Computed values

Q: What does PET-MAD-S 1.6 (machine-learned potential) give for the (1 0 0) surface plane of tetragonal Zr2PdH2 in I4/mmm, tetragonal (9.5 Å film)?
A: The surface energy is 1.77 J/m2.

Q: What does DFT-PBEsol give for the (001) surface of Ni2Al5 in C2/c (9.9 Å film)?
A: The surface energy is 1.79 J/m2.

Q: What does PET-OMat-S (machine-learned potential) give for the (110) surface of NbAu in P4/mmm (6.0 Å film)?
A: The surface energy is 1.74 J/m2.

Task: estimate the DFT (LDA) result for the (1 1 0) surface plane of half-Heusler ZrPdGe in F-43m, cubic (10.8 Å film) (remark: doubtful: it includes the strain energy of another functional's geometry).
Answer: surface energy 2.17 J/m2

Task: estimate the PET-OMAD-S+D3(BJ) (machine-learned potential) result for the (010) surface of In2Al2AsSb3 in P1 (4.4 Å film).
Answer: surface energy 0.68 J/m2

Q: What does DFT-PBEsol give for the (11-20) surface plane of trigonal SrMg5P4 in P-3m1, trigonal (6.3 Å film)?
A: The surface energy is 0.97 J/m2.

Q: What does DFT-PBEsol give for the (0 0 1) surface plane of orthorhombic MgNb2S4 in Pnnm, orthorhombic (5.0 Å film)?
A: The surface energy is 1.56 J/m2.

Q: What does DFT-HSE06 give for the (1 0 1) surface plane of tetragonal Y5AgIn4 in P4/mmm, tetragonal (10.5 Å film) (remark: doubtful: it includes the strain energy of another functional's geometry)?
A: The surface energy is 1.24 J/m2.